First-principles data

| formula | space group | system | expt. | theory | remark | result |
|---|---|---|---|---|---|---|
| zircon-type lutetium vanadate | I4₁/amd, tetragonal | Ag replacing vanadium (Ag(V)), 16.7% Ag substitution | undoped LuVO4 (I41/amd): band gap 3.8 eV (single crystal) | r2SCANh+SOC | - | calculated maximum bandgap in the neighbourhood of the Fermi energy 2.175 eV; calculated HOMO-LUMO gap 1.420 eV |
| gamma-titanium monoaluminide | - | - | - | r2SCAN | - | density of electronic states g(E) within roughly 0.4 eV on either side of the Fermi level 0.824 states/eV per atom |
| FeCr₂ (010) | Fmmm, orthorhombic | 9.7 Å slab | - | PBEsol | - | surface energy γ 3.32 J/m² |
| InAg₅F₈ | I-4, tetragonal | - | - | PBEsol | - | calculated HOMO-LUMO gap 0.000 eV |
| NiMoB₂ (010) | P2₁/m, monoclinic | 7.6 Å slab | - | r2SCAN | - | surface energy γ 3.27 J/m² |
| Zn₂HgMg₂Te₅ | Imm2, orthorhombic | neutral Te vacancy (V(Te)) (next to 2 Hg and 2 Zn), 30 atoms per supercell | - | DD-r2SCANH | - | calculated maximum bandgap in the neighbourhood of the Fermi energy 2.521 eV; calculated HOMO-LUMO gap 2.521 eV |
| SrBa₂S₃ | P-3m1, trigonal | - | - | vdW-DF2 | - | calculated maximum bandgap in the neighbourhood of the Fermi energy 2.264 eV; calculated HOMO-LUMO gap 2.264 eV |
| keatite (silicon(IV) oxide) | - | Cr replacing Si (Cr(Si)) (site 1 of 2), substituted fraction x = 1/12 | - | HSE06 | - | substitutional energy 3.92 eV |
| Sc₄As₃Se | Cmmm, orthorhombic | neutral As vacancy (V(As)) (site 2 of 2), 32-atom supercell, elemental reference states | - | r2SCAN | - | formation energy 3.78 eV |
| BiScO₃ (100) | Pnma, orthorhombic | 8.8 Å slab | - | SOGGA | - | calculated Eg (direct) 2.322 eV |
| Cr4SnS8 | F-43m | (001) surface, 10.0 Å film | - | HSE12s | - | calculated energy band gap 0.85 eV |
| Ge₃S₂I₂ | C2/m, monoclinic | 2D sheet, 2L | - | rVV10 | doubtful: the result may have an error that comes from the set-up or the analysis | electron effective mass m* 0.20 m₀ |